Calculated properties

Formula & Symmetry & System & Method & Substitution energy [eV] \\
\hline
Mg$_2$Si$_2$P$_3$As & C2 & point defect Sb$_{As}$, 1 of 8 replaced & GGA-PBEsol & 0.8 \\
PdCuSn$_4$ & Fmmm & point defect Cd$_{Cu}$, 1 of 4 replaced & PET-MAD-S 1.6 (machine-learned potential) & 0.1 \\
Y$_5$ScN$_6$ & C2/m & point defect In$_{Y}$ (site 3 of 3), 1 of 15 replaced & PET-OMAD-S (machine-learned potential) & 4.1 \\
RbLiCrO$_4$ & P6$_3$ & point defect Hg$_{Li}$, 1 of 6 replaced & GGA-PBEsol & 4.5 \\